Rb2MnVS4 [Fddd, No. 70] by HSE → theoretical bandgap energy 1.82 eV
TiFeRh2 [P4/mmm, No. 123] by r²SCAN → bare plasma frequency ωpl 3.97 eV, r.m.s. Fermi speed 3.21 ×10⁵ m/s, product of resistivity and mean free path 11.6 ×10⁻¹⁶ Ω m², ħω_p,min 3.30 eV, maximum plasma frequency 5.06 eV, resistivity scaling figure of merit ρλ for the best axis 8.23 ×10⁻¹⁶ Ω m²
MnGa2I2Cl6 [C2/m] by r²SCAN+U+rVV10 → effective hole mass along a direction tilted 3° from the normal to the a–b plane 3.8 mₑ, hole mass 3° off the a-axis 10 mₑ, m*h,b 18 mₑ
C9H12OS5 [P-1] by r²SCAN+rVV10 → B/G 1.88, longitudinal speed of sound 3.54 km/s, vt 1.97 km/s, Debye sound velocity vD 2.20 km/s, Debye temp. 295 K, minimum lattice thermal conductivity 0.85 W/(m·K)
olivine-type Mg2GeS4 by r²SCAN → valence-band separation Ev1 − Ev2 0.00 eV
LaNi4Sn [Cmmm, No. 65] by r²SCAN → bulk modulus B 132 GPa
GeS2 [Ibam, No. 72] by r²SCAN+SOC → spin splitting of the valence band 0.00 meV, k-linear spin-splitting coefficient of the valence band 0.00 eV Å, spin splitting of the conduction band 0.00 meV, conduction-band spin-splitting constant α 0.00 eV Å
CsYCr2O8 [P-3m1, No. 164] by r²SCAN → valence-band separation Ev1 − Ev2 0.04 eV